{"formula": "4H-carborundum", "sg": "P63mc", "case": "complex formed by a B substitutional on Si and a Be substitutional on Si, 4H polytype, charge 0, spin 1/2, on the hexagonal site of Si and the hexagonal site of Si, about C1 symmetry, nucleus: C with 1 Be at 1.81 Å and 3 Si at 1.86 Å, 3.07 Å from the atom with the most spin", "xc": "HSE06 hybrid DFT", "remark": "the cell is far too small for this state", "A_iso(¹³C) [MHz]": 5.63, "¹³C anisotropic hyperfine parameter b (A∥ = a + 2b) [MHz]": 6.22, "site spin magnetisation (Voronoi-cell integration) [electrons]": 0.058, "PAW-sphere s spin population of the atom [electrons]": 0.002, "PAW-sphere p spin population of the atom [electrons]": 0.035}
{"formula": "C", "sg": "Fd-3m", "case": "vanadium (V, which isn't a vacancy) on C's site, charge 0, spin 1/2, about D2d symmetry, nucleus: C with 4 C at 1.54 to 1.56 Å, 2.97 Å from the atom with the most spin, mean of 4 alike", "xc": "HSE06 hybrid DFT", "A_iso(¹³C) [MHz]": -1.23, "¹³C anisotropic hyperfine parameter b (A∥ = a + 2b) [MHz]": 0.71, "site spin magnetisation (Voronoi-cell integration) [electrons]": -0.001, "PAW-sphere p spin population of the atom [electrons]": -0.001}